Computed values

NpLuS2 (R-3m, rhombohedral) / r2SCAN / D_calc: 9.40 g/cm3 / ΔE vs. competing phases: -16 meV/atom / E_coh per atom: 5.73 eV/atom / total DOS at the Fermi energy: 0.51 per eV per atom
Hf12NiBe11HgCs2Te12 (P1, triclinic) / r2SCAN+rVV10 / magnetic moment per atom: 0.00 μB per atom
Au2PdZr (Pmmn, orthorhombic) / r2SCAN / D_calc: 14.05 g/cm3 / ΔE vs. competing phases: -17 meV/atom / E_coh per atom: 4.82 eV/atom / total DOS at the Fermi energy: 0.44 per eV per atom
Dy2Mg2NiCuBi4 (Pmm2), (001) surface / r2SCAN (remark: on the MgBi side of (001), next to Bi and Mg) / dissociative adsorption barrier of gas-phase H2 (r2SCAN): 1.53 eV / H2 dissociated-state energy with the fragments next to each other (r2SCAN meta-GGA): 1.27 eV / r2SCAN transition-state energy for H2 dissociation: 1.53 eV
Pt3Hg2Ga (P6/mmm), (0001) surface / learned potential, on a structure that it relaxed and DFT didn't / O adsorption energy from a machine-learned potential (geometry optimized with that potential, not DFT): 2.37 eV / OH adsorption energy from a machine learning potential (structure relaxed with that potential, not DFT): 0.73 eV / O adsorption energy minus OH adsorption energy from a machine-learned potential (geometry optimised with that potential, not DFT): 1.65 eV
Mo2Ga3La3O12 (Ia-3d, cubic) / HSE06 / computed band gap: 2.26 eV
Ga7Mn5Sc (Imm2, orthorhombic) / r2SCAN / bulk modulus B: 78 GPa
SnAl2MgN4 (P-421c, tetragonal), (101) surface plane / r2SCAN / work function φ: 4.86 eV